Compound & Symmetry & Case & Theory & Volume [Å³/atom] \\
\hline
ordered Ge$_{0.1}$Sn$_{0.9}$ & R3m, no. 160 & +3% biaxial strain parallel to (0001) & DFT-PBEsol & 35.1 \\
Y$_2$PdGa & Amm2, no. 38 & - & DFT (r2SCAN) & 23.1 \\